Calculated properties

| formula | symmetry | system | method | substitution energy E_sub [eV] |
|---|---|---|---|---|
| trigonal B2AlAsSb2 | No. 156 | Sn_Sb (4-fold site), 1 in 8 | MACE-MPA-0 (machine-learned potential) | 0.36 |
| trigonal tantalum titanium carbide Ta2TiC3 | No. 164 | B_C (next to 6 Ta), 1 in 12 | MACE-MPA-0 (machine-learned potential) | -0.02 |